crystal, symmetry, functional, remark, magnetization M [μ_B/atom]
CaSiTeO6, "P-31c, no. 163", r2SCAN, -, 0.0
LuYNiRh, "F-43m, no. 216", r2SCAN, -, 0.0
mercuric hexafluorosilicate, "R-3, no. 148", r2SCAN, -, 0.0
La2ScGa5O12, "C2, no. 5", HSE06, -, 0.0
BeCo2O4, "P6_3mc, no. 186", r2SCAN, -, 0.0
TiNbRu2, "Pm-3m, no. 221", r2SCAN, -, 0.0
TlLaIn4I4Br4, "I-4, no. 82", r2SCAN, -, 0.0
Y4NiRh2Pd, "R-3m, no. 166", PBEsol, -, 0.0
LaYNi2O7, Imma, r2SCAN+U, -, 0.0
vanadium antimonate, "I4_1md, no. 109", r2SCAN+U, -, 0.3
CaAsP2, "P-1, no. 2", r2SCAN, -, 0.0
Y5Ru2O12, C2/m, r2SCAN, -, 0.0
TbGeH2, Cmcm, r2SCAN, 4f moments left out, 0.0
ScNiP, Pnma, r2SCAN, -, 0.0
BaGa2SnO6, P63/m, HSE06, -, 0.0
HfMoTe2SeS, P-3m1, rev-vdW-DF2, -, 0.0
beta-lithium orthotantalate, -, r2SCAN, -, 0.0
AgGaGeSiP4, "I-4, no. 82", r2SCAN+rVV10, -, 0.0
Sr5Ge2N6, "C2/m, no. 12", r2SCAN, -, 0.0
Ga4(O2)F10, C2/m, r2SCAN+rVV10, -, 0.0
CsAlTe2, "C2/c, no. 15", r2SCAN, -, 0.0
tantalum oxynitride, "Pmn2_1, no. 31", r2SCAN, -, 0.0
Pt5AsSe3, P21, r2SCAN, -, 0.0
ordered Sn0.375Ge0.5Si0.125, "R3m, no. 160", r2SCAN+rVV10, -, 0.0
Ga2Al2C3, "R-3m, no. 166", HSE06, -, 0.0
BaSrCuO3, "Imm2, no. 44", r2SCAN+U, -, 0.0
SnTa2O6, "Pc, no. 7", r2SCAN, -, 0.0
LaMgPd2, "Fm-3m, no. 225", r2SCAN, -, 0.0
CuIn3S4, "R3m, no. 160", r2SCAN, -, 0.0
AlSbB2O6, "C2/c, no. 15", rev-vdW-DF2, -, 0.0
Li2CuIn2AlTe6, I-42d, r2SCAN, -, 0.0
VMnCo4Ge2, "Amm2, no. 38", r2SCAN, -, 1.0